We ran r2SCAN meta-GGA on a neutral missing gallium atom (13-fold site) in BaIr2PdGa4 (R-3m) (32-atom cell) and found that its average outward relaxation of the first-neighbor shell around the defect is -0.040 Å and its largest displacement magnitude among host-lattice atoms is 0.179 Å. We ran r2SCAN+D3(BJ) on neutral tantalum on the molybdenum site (site 2 of 2) in ordered TaMoS3.5Te0.5 (P3m1) (36-atom cell) and found that its average outward relaxation of the first-neighbor shell around the defect is 0.027 Å and its largest displacement magnitude among host-lattice atoms is 0.032 Å. When a neutral missing cobalt atom (site 1 of 3) in Co5Ge (Cmmm) (36-atom cell) is calculated with r2SCAN meta-GGA, the average outward relaxation of the first-neighbor shell around the defect is -0.020 Å and the largest displacement magnitude among host-lattice atoms is 0.083 Å. When a neutral missing tellurium atom (site 1 of 3) in Hg6SeTe5 (P2) (24-atom cell) is calculated with r2SCAN meta-GGA, the average outward relaxation of the first-neighbor shell around the defect is -0.330 Å and the largest displacement magnitude among host-lattice atoms is 1.799 Å. When a neutral S-on-Ag antisite in Na2AgAsS4 (I-4) (32-atom cell) is calculated with r2SCAN meta-GGA, the average outward relaxation of the first-neighbor shell around the defect is 0.054 Å and the largest displacement magnitude among host-lattice atoms is 1.111 Å. We ran r2SCAN meta-GGA on a neutral Pb vacancy in Sr2CaPbTe4 (P2/m) (32-atom cell) and found that its average outward relaxation of the first-neighbor shell around the defect is 0.034 Å and its largest displacement magnitude among host-lattice atoms is 0.099 Å. When a neutral Ta vacancy (next to 3 N and 3 O) in SrTaNO2 (Pm) (30-atom cell) is calculated with r2SCAN meta-GGA, the average outward relaxation of the first-neighbor shell around the defect is 0.139 Å and the largest displacement magnitude among host-lattice atoms is 2.534 Å. We ran r2SCAN meta-GGA on a neutral missing palladium atom in ZrPdIn5 (P4/mmm) (28-atom cell) and found that its average outward relaxation of the first-neighbor shell around the defect is -0.120 Å and its largest displacement magnitude among host-lattice atoms is 0.120 Å. When a neutral missing aluminum atom in Mg6ZnAl (P-6m2) (48-atom cell) is calculated with r2SCAN meta-GGA, the average outward relaxation of the first-neighbor shell around the defect is 0.003 Å and the largest displacement magnitude among host-lattice atoms is 0.060 Å. When a neutral Ge vacancy (site 2 of 5) in Ba7Al4Ge9 (Fmm2) (40-atom cell) is calculated with r2SCAN meta-GGA, the average outward relaxation of the first-neighbor shell around the defect is -0.099 Å and the largest displacement magnitude among host-lattice atoms is 0.249 Å. When neutral beryllium on the zinc site (site 1 of 4) in ordered BeZn2S0.5Se2.5 (P3m1) (48-atom cell) is calculated with HSE06 hybrid DFT, the average outward relaxation of the first-neighbor shell around the defect is -0.162 Å and the largest displacement magnitude among host-lattice atoms is 0.179 Å. When a neutral Pt vacancy (site 2 of 5) in NbMnPt14 (P4/mmm) (32-atom cell) is calculated with r2SCAN meta-GGA, the average outward relaxation of the first-neighbor shell around the defect is -0.042 Å and the largest displacement magnitude among host-lattice atoms is 0.073 Å. When a neutral Sc vacancy (site 1 of 2) in Sc2ZnVO6 (P1) (30-atom cell) is calculated with r2SCAN meta-GGA, the average outward relaxation of the first-neighbor shell around the defect is 0.117 Å and the largest displacement magnitude among host-lattice atoms is 0.442 Å. We ran r2SCAN meta-GGA on neutral ruthenium on the tantalum site in LaTa2Ru3 (P4/mmm) (24-atom cell) and found that its average outward relaxation of the first-neighbor shell around the defect is 0.014 Å and its largest displacement magnitude among host-lattice atoms is 0.309 Å. We ran r2SCAN meta-GGA on a neutral missing palladium atom in Ba4PdSeI2 (P2/m) (32-atom cell) and found that its average outward relaxation of the first-neighbor shell around the defect is 0.097 Å and its largest displacement magnitude among host-lattice atoms is 0.127 Å. We ran rVV10 on neutral tellurium on the selenium site (site 1 of 4) in Mn3Se4Te2 (P3m1) (36-atom cell) and found that its average outward relaxation of the first-neighbor shell around the defect is 0.093 Å and its largest displacement magnitude among host-lattice atoms is 0.137 Å. When neutral aluminum on the nitrogen site in Y9Al3N2 (P-3m1) (28-atom cell) is calculated with r2SCAN meta-GGA, the average outward relaxation of the first-neighbor shell around the defect is 0.226 Å and the largest displacement magnitude among host-lattice atoms is 0.285 Å. We ran DFT (PBEsol) on a neutral Cs vacancy in CsKSe5 (Cm) (28-atom cell) and found that its average outward relaxation of the first-neighbor shell around the defect is -0.073 Å and its largest displacement magnitude among host-lattice atoms is 0.296 Å. We ran r2SCAN meta-GGA on a neutral missing oxygen atom in CrCdO6I (P312) (27-atom cell) (remark: not the ground state) and found that its average outward relaxation of the first-neighbor shell around the defect is 0.005 Å and its largest displacement magnitude among host-lattice atoms is 0.222 Å. When a neutral Ta-on-Mo antisite (site 3 of 3) in TaWMo6 (P4/mmm) (32-atom cell) is calculated with r2SCAN meta-GGA, the average outward relaxation of the first-neighbor shell around the defect is 0.024 Å and the largest displacement magnitude among host-lattice atoms is 0.032 Å. We ran r2SCAN meta-GGA on a neutral missing platinum atom (next to 2 Co, 8 Pt and 2 Sn) in CoPt6Sn (P4/mmm) (32-atom cell) and found that its average outward relaxation of the first-neighbor shell around the defect is -0.041 Å and its largest displacement magnitude among host-lattice atoms is 0.152 Å. When a neutral missing tin atom (site 2 of 3) in Sr2InRh3Sn4 (P-4m2) (30-atom cell) is calculated with r2SCAN meta-GGA, the average outward relaxation of the first-neighbor shell around the defect is 0.009 Å and the largest displacement magnitude among host-lattice atoms is 0.165 Å. We ran r2SCAN meta-GGA on a neutral Au vacancy (site 2 of 3) in Pd2Au5Ag (Pbam) (32-atom cell) and found that its average outward relaxation of the first-neighbor shell around the defect is -0.041 Å and its largest displacement magnitude among host-lattice atoms is 0.090 Å. We ran r2SCAN+rVV10 on a neutral missing tungsten atom (site 2 of 3) in WSe2 (P-6m2) (36-atom cell) and found that its average outward relaxation of the first-neighbor shell around the defect is 0.005 Å and its largest displacement magnitude among host-lattice atoms is 0.057 Å. We ran r2SCAN meta-GGA on a neutral Ga vacancy (site 1 of 2) in Zn3Ga2Ge3N8 (P-4) (32-atom cell) and found that its average outward relaxation of the first-neighbor shell around the defect is 0.193 Å and its largest displacement magnitude among host-lattice atoms is 0.198 Å. We ran r2SCAN meta-GGA on neutral bismuth on the copper site (6-fold site) in Cu7BiO12 (Im-3) (40-atom cell) and found that its average outward relaxation of the first-neighbor shell around the defect is 0.125 Å and its largest displacement magnitude among host-lattice atoms is 0.222 Å. When a neutral Sc-on-Nb antisite in ScNbSi (I4/mmm) (30-atom cell) is calculated with r2SCAN meta-GGA, the average outward relaxation of the first-neighbor shell around the defect is 0.055 Å and the largest displacement magnitude among host-lattice atoms is 0.100 Å. When a neutral Ca-on-Ag antisite (site 1 of 3) in SrCa2Ag9 (C2/m) (36-atom cell) is calculated with r2SCAN meta-GGA, the average outward relaxation of the first-neighbor shell around the defect is 0.069 Å and the largest displacement magnitude among host-lattice atoms is 0.113 Å. When a neutral missing copper atom in TbCuSi (P63/mmc) (24-atom cell) is calculated with DFT (PBEsol), the average outward relaxation of the first-neighbor shell around the defect is 0.011 Å and the largest displacement magnitude among host-lattice atoms is 0.045 Å. When neutral niobium on the tantalum site in TaNb6In (Pm-3) (32-atom cell) is calculated with r2SCAN meta-GGA, the average outward relaxation of the first-neighbor shell around the defect is 0.005 Å and the largest displacement magnitude among host-lattice atoms is 0.007 Å. When neutral gold on the vanadium site in VAu3 (I4/mmm) (32-atom cell) is calculated with r2SCAN meta-GGA, the average outward relaxation of the first-neighbor shell around the defect is 0.032 Å and the largest displacement magnitude among host-lattice atoms is 0.043 Å. When a neutral Se vacancy in CaCu2Bi2O4Se2 (I4/mmm) (33-atom cell) is calculated with r2SCAN+D3(BJ), the average outward relaxation of the first-neighbor shell around the defect is 0.261 Å and the largest displacement magnitude among host-lattice atoms is 0.263 Å.